DFT results

Task: estimate the r²SCAN+rVV10 result for the (100) surface plane of NiMgSi (P4/nmm) (t$_{film}$ = 9.6 Å).
Answer: work function 4.4 eV

Task: estimate the r²SCAN result for Ag$_{3}$PSe$_{4}$ (Pmn2$_{1}$).
Answer: atomic volume 24 Å^3/atom